non-crystalline HfO2 with 6.7 surface OH groups per square nanometer, reaction O-H* + Ru(chd)(CO)3 → O-Ru(CO)3(chd·H)* (Ru(chd)(CO)3 = tricarbonyl(1,3-cyclohexadiene)ruthenium), 1.19 nm² supercell by rev-vdW-DF2//r2SCAN+rVV10 (remark: r2SCAN+rVV10 missed its lab check on barriers; a lower path may exist; one patch of a glass that a learned potential made) → activation barrier from the adsorbed state 2.20 eV, TS energy relative to separated reactants 1.37 eV
hydroxylated α-cristobalite SiO2(101) (single silanols, 4.9 OH/nm²), reaction O-H* + TiBr4 → O-TiBr3* + HBr (first ligand exchange), 1.63 nm² supercell by HSE06-D3(BJ)//r2SCAN+rVV10 with a ωB97M-V cluster correction (remark: r2SCAN+rVV10 missed its lab check on barriers) → activation energy from the adsorbed state 0.75 eV, ETS relative to the separated reactants -0.08 eV, Ea,rev (from adsorbed products) 0.83 eV, overall energy barrier including desorption (largest rise from any state to a subsequent one) 0.75 eV
Si(100)-(2×1), with one Cl on each dimer atom, etch step (*Si)2SiCl2 + HCl(g) → (*Si)SiCl3 + *SiH (HCl breaking the Si-Si back bond; once the site has reacted with 1 HCl), 1.18 nm² cell by rev-vdW-DF2//r2SCAN+rVV10 (remark: r2SCAN+rVV10 missed its lab check on barriers; includes the strain of a crowded layer) → activation energy from the adsorbed state 1.59 eV, TS energy relative to separated reactants 1.42 eV, reverse reaction barrier 1.92 eV, overall barrier (largest rise from any state to a later one) 1.59 eV
amorphous Si3N4 film surface with NH2 and NH site densities of 4.3 and 4.3 nm⁻², respectively, reaction CoCp(CO)2 → Co(C5H5)(CO)* + CO (CoCp(CO)2 = dicarbonyl(cyclopentadienyl)cobalt), 1.16 nm² supercell by optB88-vdW//r2SCAN+rVV10 (remark: r2SCAN+rVV10 missed its lab check on barriers; a spin crossing wasn't calculated; its edge-sharing tetrahedra may be unusually reactive; its electronic state is in doubt; one patch of a glass that a learned potential made; the slab has a lower form) → activation barrier from the adsorbed state 1.46 eV, TS energy relative to separated reactants 0.65 eV